First-principles data

In experiments on ZnGeAs2 (chalcopyrite, I-42d) at ambient pressure, the band gap is 1.15 eV (300 K). mBJ predicts that chalcopyrite ZnGeAs<sub>2</sub> (at p = 0.5 GPa) has a calculated smallest valence-to-conduction band gap at the same k-point of 1.081 eV.

HISS gives SrLaVO<sub>4</sub> [I4mm] (remark: doubtful: the cells may be in different spin or electronic states, so their differences needn't come from the stated change) a calculated electronic band gap of 2.32 eV.

MACE-MPA-0 (machine-learned potential) gives Cr<sub>3</sub>Hf<sub>2</sub>Ta<sub>3</sub>C<sub>8</sub> [P2/m] a formation energy per atom of -0.46 eV per atom.

DFT (r2SCAN) gives Ta<sub>3</sub>Nb<sub>2</sub>Al<sub>6</sub> [Cmmm] a ρ of 8.157 g/cm³, a ⟨d<sub>NN</sub>⟩ of 2.654 Å, an a of 4.436 Å, a b lattice parameter of 28.53 Å, a unit-cell parameter c of 2.865 Å and a mean distance between the niobium site and the 13 closest atoms of 2.923 Å.

DFT (r2SCAN) gives Sc<sub>5</sub>GaN<sub>6</sub> [C2/m] (+1% (001) biaxial strain) a harmonic mean of the directional hole effective masses of 0.431 m_0, an E<sub>strain</sub> of 3.199 meV atom⁻¹ and an average in-plane normal stress (+ tensile, − compressive) of 4.822 GPa.

rVV10 gives Ti3Ni2Zn [P4/mmm] (+2.25% shear strain between [001] and [110]) a near-Fermi-level density of states (DOS, window half-width ≈ 0.2 eV) of 1.358 states/eV per atom.

DFT (r2SCAN) gives Cu<sub>2</sub>CdGeS<sub>3</sub>Se [Cm] a CBM effective mass of 0.11 m_0.

MACE-MPA-0 (machine-learned potential) gives UHf<sub>2</sub>O<sub>6</sub> [C2/m] a Hill shear modulus of 53.53 GPa, an E<sub>VRH</sub> of 142.5 GPa, a ν<sub>H</sub> of 0.331, an aggregate compressional wave velocity V<sub>P</sub> of 4.898 km s⁻¹, a polycrystalline shear wave velocity of 2.462 km s⁻¹ and a Debye temperature Θ<sub>D</sub> from the average sound velocity of 337.6 K.

PBE0 predicts that Hf<sub>2</sub>ZrSnS<sub>8</sub> [P2/m] has a calculated electronic band gap of 1.84 eV.

N12 gives Ni<sub>2</sub>AuSn<sub>4</sub> [R-3m] a calculated electronic band gap of 0.00 eV.

DFT-PBEsol predicts that BeHgSiSe<sub>4</sub> [I-4] (keeping the BeHgGeSe<sub>4</sub> lattice) has a C<sub>33</sub> of 60.46 GPa, a C<sub>44</sub> of 32.35 GPa, a ν<sub>H</sub> of 0.250, an aggregate compressional wave velocity V<sub>P</sub> of 3.581 km s⁻¹, a polycrystalline shear wave velocity of 2.067 km s⁻¹ and a Debye temperature Θ<sub>D</sub> from the average sound velocity of 238.3 K.

HSE06+D3 predicts that C<sub>7</sub>H<sub>5</sub>NO<sub>5</sub> [P-1] has a calculated smallest valence-to-conduction band gap at the same k-point of 3.653 eV.